gallium aluminum nitride GaAl4N5 (space group Cm), neutral missing N atom (VN) (site 2 of 5), 50-atom cell, from the pure elements by MACE-MPA-0 (machine-learned potential) -> formation energy 4.02 eV
Ba2Sr7 (space group P-31m), neutral Sr vacancy (next to 6 Ba and 6 Sr), 27-atom cell, Sr-rich by DFT-PBEsol (remark: doubtful) -> formation energy 0.90 eV
hafnium tantalum carbide HfTa5C6 (space group P-3m1), neutral Hf-on-Ta antisite defect (HfTa) (site 2 of 3), 48-atom cell, from the pure elements by r²SCAN+SOC (remark: doubtful: it includes the strain energy of another functional's geometry) -> formation energy -1.00 eV
La2RhAu3Zn4 intermetallic (space group P-4m2), neutral La-on-Au antisite defect (LaAu) (4-fold site), 30-atom cell, from the pure elements by DFT-HSE06 (remark: doubtful: it includes the strain energy of another functional's geometry) -> formation energy 1.44 eV
cadmium tin zinc oxide CdSn6ZnO8 (space group Pm), neutral missing Sn atom (VSn) (site 6 of 6), 32-atom cell, from the pure elements by HSE06+D3(BJ) (remark: doubtful: it includes the strain energy of another functional's geometry) -> formation energy 2.20 eV
zirconium niobium titanium silicide ZrNbTi6Si8 (space group P2/m), neutral missing Si atom (VSi) (next to 1 Nb, 4 Si, 5 Ti and 2 Zr), 32-atom cell, from the pure elements by BEEF-vdW (remark: doubtful: it includes the strain energy of another functional's geometry) -> formation energy 1.79 eV
In3Ga5Se6S2 (space group Pm), neutral missing S atom (VS) (next to 3 Ga), 32-atom cell, from the pure elements by DFT-r2SCAN (remark: doubtful: it includes the strain energy of another functional's geometry) -> formation energy 3.09 eV
DyAg2In (space group Fm-3m), neutral Dy vacancy, 32-atom cell, from the pure elements by PET-OMat-S (machine-learned potential) -> formation energy 2.05 eV
Cd2Zn3S2Te3 (space group R3m), neutral missing S atom (VS) (next to 1 Cd and 3 Zn), 30-atom cell, from the pure elements by PBEsol+D3 (remark: doubtful: it includes the strain energy of another functional's geometry) -> formation energy 3.16 eV
Ca2Pd3AuGa4 intermetallic (space group P-4m2), neutral Au-on-Ca antisite defect (AuCa), 30-atom cell, from the pure elements by DFT-PBEsol -> formation energy 2.43 eV
Pt4SSe2Te5 (space group P3m1), neutral missing Pt atom (VPt) (site 2 of 4), 36-atom cell, from the pure elements by r²SCAN+rVV10 -> formation energy 1.91 eV
MgTl2SnTe4 (space group I-42m), neutral Sn vacancy, 32-atom cell, from the pure elements by DFT-PBEsol -> formation energy 2.22 eV
Ni2PO5 (space group Fddd), neutral missing Ni atom (VNi), 32-atom cell, from the pure elements by DFT (LDA) (remark: doubtful: it includes the strain energy of another functional's geometry) -> formation energy 2.95 eV
AlB6N7 (space group C2), neutral H at an interstitial site (H_{i}), 56-atom cell, from the pure elements by DFT-PBEsol -> formation energy 4.00 eV
Pd3Sb2S2 (space group I213), neutral Sb-on-S antisite, 28-atom cell, from the pure elements by DFT-PBEsol -> formation energy 0.63 eV
barium tantalum ruthenium oxide Ba2TaRuO6 (space group P4/mmm), neutral C at an interstitial site (C_{i}), 30-atom cell, from the pure elements by DFT-PBEsol -> formation energy 3.23 eV
HfZrCGe (space group P-6m2), neutral Zr-on-Hf antisite defect (ZrHf), 32-atom cell, from the pure elements by DFT-PBEsol -> formation energy -0.02 eV
PtNi2Cu3Al6 (space group P4mm), neutral Ni-on-Cu antisite (next to 8 Al, 5 Cu and 1 Ni), 48-atom cell, from the pure elements by DFT-HSE06 (remark: doubtful: it includes the strain energy of another functional's geometry) -> formation energy -1.25 eV
SrIr2In9 intermetallic (space group P6/mmm), neutral missing Ir atom (VIr), 36-atom cell, from the pure elements by r²SCAN+D3(BJ)-ATM+SOC (remark: doubtful: it includes the strain energy of another functional's geometry) -> formation energy 1.30 eV
La4RhPd intermetallic (space group P4/mcc), neutral missing La atom (VLa), 24-atom cell, from the pure elements by MACE-MPA-0 (machine-learned potential) -> formation energy 1.29 eV
cadmium zinc sulfide CdZn5S6 (space group Cm), neutral missing S atom (VS) (site 2 of 6), 24-atom cell, from the pure elements by vdW-DF-C09 (remark: doubtful: it includes the strain energy of another functional's geometry) -> formation energy 3.44 eV
In5Al intermetallic (space group Fmmm), neutral missing In atom (VIn) (10-fold site), 24-atom cell, In-rich by PET-OMAD-S (machine-learned potential) -> formation energy 0.32 eV
Ru2RhAl3 intermetallic (space group P4/mmm), neutral missing Al atom (VAl) (next to 4 Rh and 4 Ru), 24-atom cell, from the pure elements by r²SCAN+SOC -> formation energy 4.48 eV
Zn2STe (space group R3m), neutral missing S atom (VS) (site 2 of 2), 32-atom cell, from the pure elements by DFT-r2SCAN -> formation energy 3.93 eV
hafnium tantalum selenide Hf3TaSe8 (space group P-3m1), neutral Ta self-interstitial (Ta_{i}), 36-atom cell, from the pure elements by r²SCAN+rVV10 (remark: doubtful: it includes the strain energy of another functional's geometry) -> formation energy 1.26 eV
Al4As3Sb (space group I212121), neutral H at an interstitial site (H_{i}), 32-atom cell, from the pure elements by r²SCAN+D4 (remark: doubtful) -> formation energy 1.97 eV
LaInAl (space group Pnma), neutral In vacancy, 24-atom cell, from the pure elements by PET-OMAD-S (machine-learned potential) -> formation energy 1.46 eV
platinum indium fluoride PtInF6 (space group P-1), neutral missing F atom (VF) (site 2 of 3), 32-atom cell, from the pure elements by DFT-r2SCAN -> formation energy 2.39 eV
CaAlSiN3 (space group P21), neutral missing Si atom (VSi), 36-atom cell, from the pure elements by DFT-HSE06 -> formation energy 11.98 eV
CuZnCr4S8 (space group I-4m2), neutral Cr vacancy, 28-atom cell, from the pure elements by DFT-HSE06 (remark: doubtful: it includes the strain energy of another functional's geometry) -> formation energy 5.87 eV
potassium cadmium lead oxide K2CdPbO4 (space group P2/m), neutral Pb-on-Cd antisite defect (PbCd), 32-atom cell, from the pure elements by DFT-r2SCAN -> formation energy 0.94 eV
Ag2Cu3Al2 intermetallic (space group R3m), neutral missing Cu atom (VCu) (next to 6 Al and 6 Cu), 28-atom cell, from the pure elements by DFT-r2SCAN -> formation energy 0.88 eV